Simulation summary

NaPb2IO6 (Fm-3m) was studied in DFT-r2SCAN, where its theoretical band gap equals 3.43 eV.
Within DFT-r2SCAN, the (100) surface of Na2BiNbO6 (P21/c) is found to have a surface formation energy of 0.89 J m-2.
CeAlBO5 (C2/c, #15) was studied in DFT-r2SCAN, where its magnetic moment per atom equals 0.00 Bohr magnetons per atom.
The (010) surface of TiSn3O8 (Pc) was studied in DFT-r2SCAN, where its E_vac − E_VBM equals 7.88 eV.
Within DFT-r2SCAN, LiGaO2 (Pna21) is found to have a Fröhlich coupling constant for electrons of 1.43, an electron Fröhlich polaron binding energy E_pol of 120.4 meV, a large-polaron mass m_pol (electrons) of 0.543 m_e, a Fröhlich hole–LO-phonon coupling constant α of 3.18, a binding energy of the large hole polaron of 276.2 meV and a ⟨ħω_LO⟩ of 83 meV.
phenakite (beryllium silicate) (temperature: 300) was studied in DFT-r2SCAN, where its lattice thermal conductivity along the most conductive direction at room temperature (BTE, r2SCAN) equals 80.83 W/m-K, its isotope-pure κ_ph at room temperature, averaged over directions (BTE, r2SCAN) equals 61.41 W/m-K, its 4-phonon to total scattering rate ratio for heat-carrying modes (phonon BTE, r2SCAN, 300 K) equals 2.7 %, its phonon MFP at 50% of cumulative κ_L at room temperature from the Boltzmann transport equation with r2SCAN equals 167.6 nm, its lattice thermal conductivity along the a axis at room temperature from the Boltzmann transport equation with r2SCAN equals 50.93 W/m-K and its b-axis lattice thermal conductivity at room temperature from the Boltzmann transport equation with r2SCAN equals 50.93 W/m-K.
Within DFT-PBEsol, CaYOs4 (P6_3mc, #186) is found to have a magnetic moment per atom of 0.00 Bohr magnetons per atom.
Within DFT-r2SCAN, Fe3Pt2 (I4/mmm, #139) is found to have an average volume per atom of 13.6 Å³ per atom.
CaRe2O8 (P213) was studied in DFT-r2SCAN, where its magnetic moment per atom equals 0.00 Bohr magnetons per atom.
Within r2SCAN+U, SrFe2O4 (P21) is found to have an E_form of -2.15 eV atom⁻¹.
γ-selenium(IV) oxide was studied in DD-RSH-CAM with spin-orbit coupling, where its theoretical band gap equals 6.53 eV.
Within DFT-r2SCAN, LuHfN2 (P4/mmm) is found to have a mass per unit volume of 12.92 g/cc, an energy relative to the most stable decomposition products of 36 meV atom⁻¹, a cohesive energy E_c of 7.06 eV atom⁻¹ and a DOS at the Fermi level of 0.19 per eV per atom.